DFT results

Within r2SCAN+rVV10, TbSn₃Bi₅ (P2/m, #10) is found to have a volume of 30.9 Å³/atom. Within r²SCAN, SrW₅Ge₃ (C2/c, #15) is found to have a volume of 19.9 Å³/atom. Sr₂ZnTl₂Sn (P3m1, #156) was studied in r²SCAN, where its volume equals 29.1 Å³/atom. Within r2SCAN+rVV10, Sn₃Bi₂ (R3̄m, #166) is found to have a volume of 30.4 Å³/atom. Within r2SCAN+rVV10, Cr₂GeTe₃ (P2₁/m, #11) is found to have a volume of 25.3 Å³/atom. CaSn(CO₃)₂ (P1̄, #2) was studied in r²SCAN, where its volume equals 13.2 Å³/atom. Within r2SCAN+U, SrMn3O4 (I-42m) is found to have a volume of 13.9 Å³/atom. Fe₂SeS₂ (C2/c, #15) was studied in r2SCAN+rVV10, where its volume equals 18.8 Å³/atom.